| formula | symmetry | system | method | remark | result | lab value |
|---|---|---|---|---|---|---|
| VTi2O4 | Imma | - | r²SCAN | - | magnetic moment 0.14 μB per atom | - |
| AgCuHgSiTe4 | I-4 | (101) surface | r²SCAN | may be polar | surface energy 0.41 J/m² | - |
| AlMgDy | P-62m | (11-20) facet | r²SCAN | - | surface energy 1.24 J/m² | - |
| α-B | - | - | r²SCAN | - | lattice thermal conductivity along a at 300 K by the Boltzmann equation in r2SCAN 88.76 W/(m K); lattice thermal conductivity along b at 300 K by the Boltzmann equation in r2SCAN 88.76 W/(m K); lattice thermal conductivity along c at 300 K by the Boltzmann equation in r2SCAN 172.01 W/(m K); free path beyond which half of the heat is carried at 300 K by the Boltzmann equation in r2SCAN 253.8 nm; mean lattice thermal conductivity with one isotope of each element at 300 K by the Boltzmann equation in r2SCAN 136.02 W/(m K); share of the heat-carrying phonons' scattering that is by four-phonon collisions at 300 K by the Boltzmann equation in r2SCAN 1.4 % | B (rhombic): thermal conductivity 27.4 W/(m K) (298 K); B (β-B, R-3m): thermal conductivity 27 W/(m K) |
| Mg6Se5S | C2/m | - | AMSET without the carriers' screening of phonons (r2SCAN's bands fitted to HSE06's, with spin-orbit coupling) | - | share of polar phonons in the pure crystal's scattering of holes at 900 K 94 %; ratio of the best axis's peak power factor with holes at 900 K by AMSET to the worst axis's at that doping 1.3; peak power factor with holes at 900 K by AMSET along the best axis 9.0 μW/(cm K²); conductivity with 10¹⁹ holes per cm³ at 900 K by AMSET 4 S/cm; mobility with 10¹⁹ holes per cm³ at 900 K by AMSET 3 cm²/(V s) | - |
| In3Sc5Li | P63/mcm | - | r²SCAN | - | formation energy -0.45 eV per atom | - |
| CoSb2-type RhP2 | - | - | HSE | - | magnetic moment 0.00 μB per atom | - |
| Ca3Al2Si3O12 | Ia-3d | - | HSE06, on the structure from r2SCANh, of the electrons alone, at long wavelengths | - | refractive index in HSE06 1.726; birefringence in HSE06 0.000 | refractive index 1.744 (grossular garnet, single crystal, at 589 nm) |